Relaxed structures from a DFT study of Sc on Al's site at the threading edge (a-type) dislocation in AlN (P63mc)

They can include metastable forms and reference structures, such as a clean host or a free molecule. Learned potentials proposed many of the starting structures, and made any amorphous part.

The defect in the dipole's cell (Al339N340Sc, charge -2), relaxed in r2SCAN:
680
Lattice="26.4386 0 -0.0002 1.6211 26.9622 -0.0001 0 0 9.9566" pbc="T T T"
Al 23.181 21.701 0.013
Al 19.951 22.141 -0.001
N 12.094 9.062 1.828
N 25.312 16.201 1.819
N 26.656 19.003 1.816
N 3.039 19.332 1.849
N 22.017 0.183 1.904
N 25.29 0.151 1.898
N 2.167 0.277 1.896
N 5.487 0.441 1.897
N 18.689 0.371 1.903
N 8.8 0.608 1.9
N 15.371 0.573 1.904
N 12.084 0.675 1.904
N 0.467 2.833 1.897
N 23.67 2.819 1.898
N 3.747 2.947 1.898
N 20.426 2.899 1.902
N 7.062 3.115 1.901
N 17.123 3.08 1.905
N 10.42 3.317 1.905
N 13.769 3.303 1.907
N 2.039 5.524 1.896
N 22.113 5.518 1.898
N 25.29 5.48 1.895
N 18.909 5.637 1.904
N 5.268 5.653 1.901
N 8.565 5.871 1.91
N 15.626 5.857 1.913
N 12.086 6.254 1.938
N 23.766 8.188 1.887
N 26.829 8.184 1.886
N 3.445 8.277 1.886
N 20.724 8.284 1.889
N 6.446 8.466 1.884
N 17.738 8.466 1.887
N 14.866 8.747 1.865
N 9.321 8.754 1.861
N 1.85 10.937 1.875
N 25.302 10.881 1.874
N 22.32 10.955 1.878
N 4.797 11.12 1.879
N 19.383 11.142 1.883
N 7.701 11.371 1.876
N 16.482 11.376 1.879
N 10.597 11.619 1.864
N 13.59 11.619 1.865
N 23.827 13.606 1.862
N 26.785 13.586 1.857
N 3.267 13.774 1.87
N 20.915 13.818 1.878
N 6.172 14.022 1.876
N 18.007 14.042 1.881
N 9.099 14.233 1.875
N 15.083 14.24 1.877
N 12.092 14.307 1.875
N 1.761 16.404 1.852
N 22.432 16.472 1.869
N 4.648 16.681 1.869
N 19.53 16.717 1.877
N 7.588 16.877 1.876
N 16.588 16.894 1.881
N 10.582 16.98 1.88
N 13.596 16.985 1.882
N 24.027 19.056 1.853
N 21.146 19.376 1.869
N 5.996 19.513 1.872
N 18.17 19.545 1.884
N 9.024 19.631 1.881
N 15.142 19.649 1.887
N 12.084 19.678 1.885
N 23.216 21.915 1.943
N 27.343 21.888 1.863
N 4.119 22.065 1.891
N 19.982 22.128 1.903
N 7.317 22.223 1.888
N 10.493 22.318 1.891
N 13.653 22.336 1.893
N 16.809 22.272 1.896
N 25.271 24.396 1.901
N 2.233 24.575 1.892
N 21.86 24.632 1.898
N 5.55 24.741 1.891
N 18.552 24.832 1.901
N 8.829 24.895 1.894
N 12.072 24.979 1.897
N 15.3 24.959 1.899
Sc 25.346 20.73 2.205
Al 25.317 17.937 2.431
Al 1.691 18.201 2.434
Al 2.533 21.082 2.438
Al 21.569 21.143 2.443
Al 27.038 23.623 2.446
Al 23.482 23.655 2.446
Al 22.037 1.988 2.478
Al 25.284 1.955 2.475
Al 2.127 2.064 2.477
Al 5.434 2.227 2.478
Al 18.743 2.162 2.48
Al 8.769 2.407 2.48
Al 15.416 2.372 2.482
Al 12.092 2.486 2.481
Al 0.451 4.628 2.48
Al 23.692 4.615 2.48
Al 3.679 4.734 2.482
Al 20.488 4.696 2.483
Al 6.954 4.898 2.485
Al 17.231 4.868 2.487
Al 10.319 5.106 2.504
Al 13.883 5.09 2.508
Al 1.946 7.319 2.483
Al 22.214 7.314 2.485
Al 25.295 7.276 2.482
Al 5.015 7.442 2.487
Al 19.163 7.431 2.489
Al 8.014 7.633 2.49
Al 16.174 7.623 2.492
Al 10.837 7.936 2.497
Al 13.348 7.931 2.499
Al 23.791 9.982 2.48
Al 26.809 9.978 2.479
Al 3.374 10.072 2.481
Al 20.799 10.083 2.484
Al 6.33 10.263 2.482
Al 17.856 10.27 2.484
Al 9.23 10.528 2.48
Al 14.957 10.525 2.482
Al 12.094 10.76 2.48
Al 1.848 12.724 2.473
Al 22.322 12.747 2.477
Al 25.3 12.668 2.471
Al 4.785 12.918 2.477
Al 19.401 12.947 2.481
Al 7.695 13.161 2.479
Al 16.491 13.17 2.481
Al 10.611 13.371 2.484
Al 13.575 13.372 2.485
Al 23.815 15.385 2.462
Al 26.793 15.358 2.457
Al 3.268 15.569 2.468
Al 20.923 15.624 2.474
Al 6.168 15.82 2.474
Al 18.017 15.844 2.479
Al 9.107 16.009 2.481
Al 15.075 16.018 2.484
Al 12.091 16.079 2.484
Al 22.53 18.285 2.457
Al 4.558 18.483 2.463
Al 19.623 18.522 2.471
Al 7.534 18.663 2.475
Al 16.638 18.682 2.481
Al 10.563 18.762 2.479
Al 13.609 18.768 2.482
Al 5.755 21.288 2.465
Al 18.366 21.327 2.473
Al 8.926 21.414 2.473
Al 15.219 21.434 2.479
Al 12.077 21.463 2.477
Al 3.929 23.838 2.46
Al 20.166 23.903 2.471
Al 7.22 24.004 2.469
Al 10.466 24.105 2.474
Al 13.683 24.125 2.477
Al 16.902 24.058 2.477
Al 25.268 26.227 2.466
Al 2.155 26.351 2.472
Al 21.936 26.413 2.47
Al 5.479 26.521 2.473
Al 18.617 26.62 2.478
Al 8.793 26.684 2.474
Al 12.074 26.775 2.477
Al 15.332 26.755 2.478
N 10.806 7.846 4.349
N 12.094 10.73 4.337
N 23.8 15.345 4.342
N 26.809 15.318 4.335
N 25.314 17.872 4.294
N 1.714 18.159 4.309
N 22.033 2.022 4.39
N 25.289 1.983 4.388
N 2.129 2.089 4.387
N 18.736 2.198 4.392
N 5.437 2.257 4.388
N 8.773 2.436 4.394
N 15.407 2.403 4.397
N 12.091 2.51 4.396
N 0.453 4.644 4.384
N 23.694 4.63 4.385
N 20.49 4.714 4.388
N 3.677 4.752 4.385
N 6.95 4.92 4.39
N 17.232 4.891 4.394
N 10.332 5.137 4.399
N 13.86 5.126 4.401
N 1.943 7.318 4.375
N 22.218 7.311 4.377
N 25.297 7.275 4.376
N 5.003 7.434 4.374
N 19.175 7.421 4.377
N 7.983 7.608 4.368
N 16.204 7.598 4.372
N 13.379 7.84 4.351
N 23.788 9.967 4.369
N 26.812 9.963 4.368
N 3.382 10.055 4.369
N 20.791 10.064 4.372
N 6.337 10.241 4.37
N 17.849 10.247 4.374
N 9.235 10.499 4.36
N 14.952 10.495 4.363
N 25.3 12.643 4.357
N 1.865 12.697 4.358
N 22.307 12.719 4.362
N 4.804 12.893 4.365
N 19.386 12.923 4.371
N 7.712 13.137 4.366
N 16.475 13.144 4.37
N 10.62 13.349 4.359
N 13.566 13.35 4.36
N 3.288 15.541 4.352
N 20.914 15.604 4.363
N 6.185 15.795 4.364
N 18.002 15.818 4.37
N 9.118 15.993 4.366
N 15.064 16 4.369
N 12.091 16.065 4.367
N 22.536 18.28 4.35
N 4.568 18.459 4.356
N 19.616 18.499 4.367
N 7.539 18.653 4.368
N 16.631 18.669 4.375
N 10.565 18.756 4.373
N 13.606 18.761 4.375
N 25.656 20.626 4.411
N 2.522 21.074 4.368
N 21.52 21.143 4.364
N 5.748 21.293 4.376
N 18.357 21.329 4.381
N 8.924 21.421 4.379
N 15.215 21.438 4.382
N 12.076 21.47 4.381
N 23.498 23.741 4.38
N 26.985 23.65 4.377
N 3.923 23.865 4.376
N 20.16 23.939 4.391
N 7.221 24.027 4.381
N 10.467 24.124 4.384
N 13.681 24.141 4.386
N 16.897 24.077 4.388
N 25.264 26.276 4.391
N 2.151 26.374 4.388
N 21.929 26.465 4.388
N 5.482 26.553 4.384
N 8.798 26.713 4.387
N 18.608 26.654 4.393
N 12.075 26.799 4.389
N 15.327 26.779 4.391
Al 8.55 5.878 4.945
Al 15.642 5.863 4.948
Al 12.091 6.308 4.867
Al 12.094 9.004 4.949
Al 1.749 16.404 4.943
Al 26.614 18.997 4.885
Al 27.146 21.801 4.903
Al 4.061 22.063 4.943
Al 22.012 0.206 4.964
Al 25.286 0.167 4.961
Al 2.156 0.287 4.962
Al 18.692 0.395 4.969
Al 5.481 0.462 4.964
Al 8.8 0.627 4.965
Al 15.374 0.59 4.967
Al 12.087 0.69 4.965
Al 0.466 2.848 4.964
Al 23.67 2.832 4.966
Al 20.427 2.917 4.966
Al 3.741 2.965 4.964
Al 7.058 3.137 4.963
Al 17.126 3.1 4.966
Al 10.42 3.339 4.958
Al 13.771 3.325 4.96
Al 2.034 5.535 4.964
Al 22.118 5.525 4.966
Al 25.29 5.488 4.966
Al 18.921 5.645 4.963
Al 5.255 5.664 4.961
Al 23.767 8.187 4.969
Al 26.828 8.185 4.968
Al 3.441 8.274 4.968
Al 20.729 8.279 4.971
Al 6.438 8.453 4.97
Al 17.747 8.453 4.972
Al 9.324 8.72 4.962
Al 14.863 8.713 4.964
Al 1.854 10.93 4.968
Al 22.316 10.949 4.969
Al 25.3 10.878 4.967
Al 4.803 11.108 4.967
Al 19.379 11.131 4.97
Al 7.711 11.352 4.968
Al 16.474 11.357 4.97
Al 10.607 11.593 4.968
Al 13.581 11.592 4.969
Al 23.821 13.603 4.964
Al 26.788 13.58 4.962
Al 3.273 13.766 4.961
Al 20.913 13.817 4.965
Al 6.183 14.006 4.965
Al 18 14.027 4.97
Al 9.11 14.217 4.969
Al 15.075 14.223 4.972
Al 12.093 14.294 4.97
Al 25.311 16.2 4.957
Al 22.454 16.489 4.956
Al 4.645 16.667 4.958
Al 19.538 16.706 4.968
Al 7.59 16.864 4.967
Al 16.59 16.88 4.973
Al 10.584 16.971 4.971
Al 13.597 16.976 4.973
Al 24.116 19.08 4.983
Al 2.992 19.306 4.951
Al 21.186 19.36 4.974
Al 5.972 19.503 4.964
Al 18.193 19.533 4.974
Al 9.015 19.628 4.969
Al 15.152 19.643 4.973
Al 12.085 19.676 4.972
Al 23.051 22.04 5.036
Al 19.993 22.133 4.971
Al 7.297 22.23 4.962
Al 10.488 22.325 4.967
Al 13.658 22.341 4.97
Al 16.824 22.274 4.97
Al 25.254 24.43 4.962
Al 2.19 24.552 4.955
Al 21.863 24.669 4.987
Al 5.53 24.753 4.96
Al 18.563 24.845 4.971
Al 8.823 24.911 4.964
Al 12.074 24.992 4.967
Al 15.307 24.97 4.968
N 14.866 8.747 6.843
N 9.321 8.754 6.84
N 12.094 9.062 6.806
N 10.597 11.619 6.842
N 13.59 11.619 6.843
N 23.829 13.615 6.841
N 26.784 13.592 6.839
N 3.268 13.772 6.846
N 25.314 16.223 6.815
N 1.764 16.399 6.821
N 22.444 16.497 6.835
N 4.649 16.679 6.847
N 26.696 18.975 6.751
N 24.052 19.154 6.813
N 3.046 19.324 6.833
N 21.137 19.382 6.845
N 5.999 19.514 6.85
N 27.282 21.83 6.812
N 23.054 21.986 6.819
N 4.115 22.066 6.842
N 25.286 0.147 6.878
N 22.015 0.187 6.881
N 2.162 0.268 6.874
N 5.485 0.439 6.874
N 18.687 0.379 6.883
N 8.8 0.608 6.878
N 15.369 0.575 6.882
N 12.084 0.676 6.882
N 0.466 2.831 6.876
N 23.671 2.819 6.877
N 3.745 2.943 6.876
N 20.426 2.901 6.881
N 7.061 3.114 6.878
N 17.122 3.082 6.883
N 10.42 3.317 6.883
N 13.768 3.304 6.885
N 2.039 5.524 6.875
N 22.113 5.518 6.876
N 25.29 5.48 6.873
N 18.909 5.638 6.883
N 5.268 5.652 6.879
N 8.564 5.87 6.888
N 15.626 5.858 6.891
N 12.086 6.254 6.917
N 23.766 8.189 6.865
N 26.829 8.185 6.864
N 3.445 8.277 6.865
N 20.725 8.286 6.867
N 6.446 8.465 6.862
N 17.738 8.467 6.866
N 1.849 10.938 6.854
N 25.302 10.884 6.853
N 22.321 10.959 6.857
N 4.797 11.119 6.857
N 19.384 11.145 6.861
N 7.701 11.371 6.854
N 16.482 11.377 6.857
N 20.92 13.827 6.854
N 6.172 14.021 6.854
N 18.008 14.043 6.859
N 9.099 14.233 6.853
N 15.084 14.24 6.856
N 12.092 14.307 6.853
N 19.531 16.719 6.856
N 7.589 16.877 6.854
N 16.589 16.893 6.86
N 10.582 16.98 6.858
N 13.597 16.985 6.86
N 18.168 19.544 6.861
N 9.024 19.632 6.859
N 15.141 19.648 6.864
N 12.084 19.678 6.863
N 19.951 22.133 6.859
N 7.316 22.223 6.861
N 10.492 22.318 6.867
N 13.65 22.336 6.87
N 16.801 22.273 6.869
N 25.261 24.395 6.886
N 2.215 24.542 6.867
N 5.547 24.737 6.867
N 21.847 24.656 6.893
N 18.547 24.836 6.878
N 8.828 24.895 6.871
N 12.071 24.979 6.875
N 15.299 24.96 6.877
Al 23.813 15.397 7.445
Al 26.794 15.366 7.443
Al 3.27 15.564 7.445
Al 25.297 17.976 7.415
Al 1.717 18.175 7.433
Al 22.545 18.324 7.442
Al 4.57 18.478 7.446
Al 2.583 21.078 7.419
Al 5.758 21.29 7.436
Al 8.926 21.415 7.449
Al 27.01 23.6 7.435
Al 3.93 23.834 7.438
Al 7.22 24.004 7.446
Al 2.149 26.335 7.446
Al 5.478 26.519 7.449
Al 22.038 1.99 7.457
Al 25.284 1.952 7.455
Al 2.124 2.058 7.455
Al 5.433 2.225 7.456
Al 18.742 2.166 7.461
Al 8.769 2.407 7.458
Al 15.415 2.373 7.461
Al 12.092 2.486 7.459
Al 0.45 4.627 7.459
Al 23.693 4.614 7.459
Al 3.678 4.732 7.46
Al 20.489 4.697 7.461
Al 6.953 4.898 7.463
Al 17.231 4.87 7.466
Al 10.319 5.106 7.482
Al 13.883 5.09 7.487
Al 1.945 7.319 7.462
Al 22.215 7.315 7.463
Al 25.295 7.276 7.461
Al 5.015 7.442 7.465
Al 19.163 7.432 7.467
Al 8.014 7.632 7.468
Al 16.174 7.624 7.47
Al 10.837 7.936 7.475
Al 13.348 7.931 7.477
Al 23.791 9.984 7.459
Al 26.808 9.979 7.458
Al 3.373 10.073 7.46
Al 20.8 10.086 7.462
Al 6.33 10.263 7.46
Al 17.857 10.272 7.462
Al 9.23 10.528 7.458
Al 14.957 10.526 7.46
Al 12.094 10.76 7.458
Al 1.847 12.726 7.453
Al 25.299 12.671 7.451
Al 22.324 12.752 7.455
Al 4.785 12.917 7.454
Al 19.405 12.952 7.458
Al 7.695 13.161 7.457
Al 16.492 13.17 7.46
Al 10.612 13.371 7.462
Al 13.575 13.372 7.463
Al 20.934 15.637 7.453
Al 6.169 15.818 7.453
Al 18.019 15.843 7.459
Al 9.108 16.009 7.459
Al 15.076 16.017 7.462
Al 12.092 16.079 7.462
Al 19.621 18.521 7.46
Al 7.537 18.664 7.454
Al 16.636 18.682 7.46
Al 10.564 18.762 7.458
Al 13.609 18.767 7.46
Al 26.008 20.55 7.464
Al 21.515 21.151 7.453
Al 18.352 21.329 7.455
Al 15.215 21.434 7.455
Al 12.076 21.463 7.454
Al 23.479 23.628 7.476
Al 20.157 23.903 7.453
Al 10.466 24.105 7.452
Al 13.681 24.125 7.455
Al 16.899 24.058 7.454
Al 25.262 26.224 7.452
Al 21.933 26.422 7.466
Al 18.615 26.622 7.457
Al 8.793 26.684 7.452
Al 12.074 26.776 7.455
Al 15.331 26.755 7.456
N 7.983 7.608 9.346
N 16.204 7.596 9.35
N 10.806 7.847 9.327
N 13.378 7.84 9.329
N 23.789 9.968 9.347
N 26.811 9.965 9.346
N 3.38 10.057 9.347
N 20.792 10.063 9.35
N 6.337 10.241 9.348
N 9.235 10.499 9.339
N 14.951 10.494 9.341
N 12.094 10.73 9.315
N 25.299 12.647 9.335
N 1.858 12.706 9.337
N 22.308 12.72 9.34
N 4.804 12.891 9.343
N 19.381 12.915 9.348
N 7.712 13.136 9.344
N 16.473 13.142 9.348
N 10.62 13.348 9.337
N 13.566 13.349 9.338
N 26.793 15.345 9.316
N 23.795 15.354 9.32
N 3.289 15.534 9.33
N 20.897 15.581 9.34
N 6.187 15.793 9.342
N 17.994 15.814 9.349
N 9.119 15.992 9.344
N 15.061 15.998 9.348
N 12.09 16.064 9.346
N 25.251 17.967 9.273
N 1.729 18.141 9.303
N 22.447 18.212 9.311
N 4.583 18.455 9.334
N 19.58 18.493 9.349
N 7.546 18.651 9.346
N 26.196 20.641 9.28
N 2.673 21.099 9.332
N 21.377 21.155 9.349
N 5.788 21.298 9.35
N 22.033 2.013 9.37
N 25.287 1.979 9.366
N 2.131 2.094 9.363
N 18.74 2.189 9.373
N 5.439 2.26 9.366
N 8.774 2.437 9.372
N 15.407 2.404 9.376
N 12.091 2.511 9.374
N 0.452 4.644 9.362
N 23.694 4.628 9.363
N 20.49 4.711 9.367
N 3.677 4.754 9.363
N 6.95 4.922 9.368
N 17.233 4.888 9.373
N 10.333 5.138 9.377
N 13.86 5.126 9.38
N 1.943 7.318 9.353
N 22.219 7.31 9.355
N 25.296 7.275 9.354
N 5.002 7.435 9.352
N 19.176 7.42 9.355
N 17.848 10.244 9.351
N 16.616 18.669 9.353
N 10.566 18.755 9.351
N 13.601 18.76 9.353
N 18.313 21.335 9.364
N 8.935 21.422 9.356
N 15.202 21.44 9.361
N 12.075 21.47 9.359
N 23.508 23.638 9.39
N 27.039 23.665 9.352
N 3.948 23.876 9.356
N 20.14 23.941 9.37
N 7.23 24.032 9.359
N 10.469 24.125 9.362
N 13.679 24.143 9.364
N 16.889 24.081 9.367
N 25.264 26.256 9.373
N 2.161 26.386 9.359
N 21.936 26.437 9.379
N 5.488 26.561 9.361
N 8.8 26.716 9.365
N 18.605 26.657 9.372
N 12.075 26.801 9.368
N 15.325 26.782 9.37
Al 12.091 6.308 9.845
Al 22.014 0.19 9.942
Al 25.286 0.159 9.936
Al 2.161 0.295 9.939
Al 18.698 0.379 9.947
Al 5.484 0.467 9.942
Al 8.801 0.63 9.943
Al 15.374 0.591 9.945
Al 12.086 0.692 9.944
Al 0.466 2.847 9.942
Al 23.669 2.828 9.944
Al 20.428 2.912 9.945
Al 3.743 2.967 9.942
Al 7.059 3.139 9.942
Al 17.128 3.096 9.944
Al 10.421 3.34 9.937
Al 13.771 3.325 9.938
Al 2.034 5.535 9.942
Al 22.118 5.524 9.944
Al 25.289 5.488 9.944
Al 18.922 5.643 9.942
Al 5.256 5.665 9.939
Al 8.55 5.878 9.923
Al 15.643 5.861 9.926
Al 23.767 8.188 9.947
Al 26.827 8.186 9.946
Al 3.439 8.275 9.946
Al 20.729 8.278 9.949
Al 6.438 8.453 9.948
Al 17.747 8.451 9.95
Al 9.324 8.72 9.94
Al 14.863 8.712 9.942
Al 12.094 9.004 9.928
Al 1.851 10.935 9.945
Al 22.316 10.949 9.947
Al 25.3 10.882 9.945
Al 4.803 11.107 9.946
Al 19.377 11.127 9.948
Al 7.71 11.351 9.946
Al 16.474 11.356 9.948
Al 10.607 11.592 9.946
Al 13.581 11.592 9.947
Al 23.822 13.611 9.941
Al 26.78 13.598 9.938
Al 3.274 13.763 9.941
Al 20.907 13.806 9.944
Al 6.182 14.005 9.943
Al 17.999 14.025 9.947
Al 9.11 14.216 9.947
Al 15.074 14.222 9.95
Al 12.093 14.293 9.948
Al 25.289 16.263 9.916
Al 1.755 16.397 9.933
Al 22.43 16.473 9.935
Al 4.645 16.666 9.936
Al 19.533 16.703 9.942
Al 7.59 16.864 9.946
Al 16.587 16.88 9.95
Al 10.583 16.971 9.949
Al 26.63 18.989 9.921
Al 23.951 19.224 9.9
Al 3.01 19.315 9.923
Al 21.158 19.367 9.933
Al 5.982 19.505 9.942
Al 9.018 19.629 9.948
Al 27.381 21.839 9.931
Al 4.134 22.08 9.944
Al 7.317 22.235 9.943
Al 10.492 22.327 9.946
Al 13.653 22.343 9.949
Al 25.257 24.386 9.928
Al 2.213 24.575 9.933
Al 21.89 24.598 9.941
Al 5.543 24.765 9.939
Al 18.56 24.849 9.947
Al 8.827 24.915 9.943
Al 12.074 24.994 9.945
Al 15.304 24.973 9.947
Al 13.596 16.976 9.951
Al 18.175 19.538 9.95
Al 15.144 19.645 9.952
Al 12.083 19.677 9.95
Al 16.803 22.279 9.951
